Computed values

| formula | system | method | remark | log₁₀ of the reaction probability per gas-surface collision at 300 °C, without blocking by the layer |
|---|---|---|---|---|
| the reaction Ru(hfac)2(CO)2* → Ru(CF3C(O)CC(CF3)O)(hfac)(CO)2* + H* on Ru(0001) precovered with 3.8 CO per nm² | 1.59 nm² cell, hfac: hexafluoroacetylacetonate | harmonic transition-state theory on optB88-vdW//rev-vdW-DF2 | the same calculation in rev-vdW-DF2 missed its lab check on clean surfaces' barriers; the barrier may be too high, as the path starts above the reactants' lowest state; any barrier to entering the layer is left out; may be too fast, as any rise to the separated fragments isn't counted | 0.0 |
| CH3CH2OH(ads) → CH2CH2OH(ads) + H(ads) on acetylacetonate-covered Mo(110) (2.3 ligands/nm²) | 1.75 nm² cell, acac: acetylacetonate | harmonic transition-state theory on r2SCAN+rVV10//rev-vdW-DF2 | the same calculation in rev-vdW-DF2 missed its lab check on clean surfaces' barriers; the layer has a lower arrangement that the search missed; any barrier to entering the layer is left out | -2.4 |